Computed values

When KAg2TlSe2 [P-3m1] is calculated with TPSSh, the computed smallest direct gap is 0.731 eV. We ran LAK on Bi2Si3O9 [P63/m] and found that its computed smallest direct gap is 4.350 eV. When CuAl3P2S2 [P-4m2] (keeping the CuAl3P2Se2 lattice) is calculated with SCAN+rVV10, the computed smallest direct gap is 1.533 eV. When C6H18F2N2Pd [C2/m] is calculated with HSE06, the computed smallest direct gap is 4.347 eV. We ran HSE06 on Cs2GeI4 [I4/mmm] and found that its computed smallest direct gap is 1.244 eV. When CH7Ga3O [P-1] is calculated with DD-r²SCANH, the computed smallest direct gap is 5.031 eV. When HfSn2O6 [P-31m] is calculated with WC, the computed smallest direct gap is 2.911 eV. We ran HSE06 on GaSc2N3 [Cmcm] (under biaxial strain of +1.5% in the (100) plane) and found that its computed smallest direct gap is 2.553 eV. When PbN3I [P21/m] is calculated with r²SCANh, the computed smallest direct gap is 3.333 eV and the median energy of the optical transitions is 5.537 eV. We ran rev-vdW-DF2 on α-CF4 [C2/c] and found that its computed smallest direct gap is 9.311 eV. When CsICl6 [R-3] (under biaxial strain of -3% in the (0001) plane) is calculated with DD-RSH-CAM, the computed smallest direct gap is 4.448 eV and the median energy of the optical transitions is 6.871 eV. We ran HSE06 on ReSTe [F-43m] and found that its computed smallest direct gap is 1.143 eV. When ordered AlTeCl0.5Br0.5 [Cm] is calculated with HSE06+D3, the computed smallest direct gap is 3.142 eV and the hole mass (harmonic mean over directions) is 0.469 m_e. We ran LDA on an isolated sheet of Ge2Bi2Te5 and found that its computed smallest direct gap is 0.939 eV. We ran evGW@r²SCAN on KNCO [R3m] and found that its computed smallest direct gap is 8.931 eV. When Na3PTe4 [Pmn21] is calculated with PBEsol, the computed smallest direct gap is 0.994 eV.